Simulation summary

Within one-shot HSE06 on r2SCAN+rVV10 orbitals and geometries, a free-standing (010) film of 6 cation layers cut from monoclinic (P21/c) Hf0.5Zr0.5O2 (Hf and Zr in alternate planes, at -1.5% biaxial strain, bare) (remark: not checked against measurements; the k-mesh can miss a band edge) is found to have a χ (from bulk CBM, face with higher E_vac) of 3.47 eV and a depth of the bulk conduction band minimum below vacuum on the lower-vacuum-level side of 3.44 eV.
a free-standing (001) slab of tetragonal (P42/nmc) HfO2 with 6 cation layers (hkl in the 3.6 × 3.6 × 5.2 Å cell setting, 2 HCl/25 Å² adsorbed on each face) was studied in one-shot HSE06 on r2SCAN+rVV10 orbitals and geometries (remark: not checked against measurements; sensitive to the arrangement of H; the k-mesh can miss a band edge), where its average bulk-based EA of the two surfaces equals 3.56 eV.
a freestanding (111)-oriented ZrO2 thin film 5 cation layers thick, cut from the ferroelectric orthorhombic Pca2_1 phase (P along c, 2 F⁻ adsorbed on the P+ surface and 2 F substituting for O on the P− surface per 46 Å²) was studied in r2SCAN+rVV10 (remark: not checked against measurements; the k-mesh can miss a band edge), where its χ (bulk CBM, P⁺ surface) equals 2.24 eV and its electron affinity χ of the negatively poled surface, referenced to the bulk conduction band minimum equals 2.23 eV.